Calculated properties

gaseous SnFI⁻ (doublet, anion of: fluoroiodotin) was studied in ωB97X-D3(BJ), where its internuclear separation R(Sn–F) equals 2.014 Å, its internuclear separation R(Sn–I) equals 2.828 Å and its angle subtended at Sn by F and I equals 96 °.
Within HISS, F_i in low-density a-InGaZnO4 (ρ = 5.24 g/cm³) (fluoride site at q = -1, bond lengths F–Ga 1.96 Å, F–In 2.38 and 2.54 Å, Fermi level at the CBM, relative to ½F2) (remark: a learned potential made the glass; not checked against measurements; one site in one model) is found to have a charged-state formation energy (q = -1) of -3.71 eV.
Within HSE06 hybrid DFT, Ir on Si's site in α-quartz SiO2 in P3221 (net spin 2 μB at charge -1 and 1 μB at charge -2) (remark: such values missed their lab check) is found to have an emission linewidth at 0 K for hole capture by the -2 charge state of 0.55 eV.
Within CCSD(T) with measured sublimation enthalpies, the reaction Ru(Me-amd)2(CO)2(g) + 4 HCOOH(g) → Ru(s) + 4 HCN(g) + 10 CO(g) + 11 H2(g) (Me-amd: N,N'-dimethylacetamidinate) is found to have a ΔH_298K for the reaction of 12.19 eV.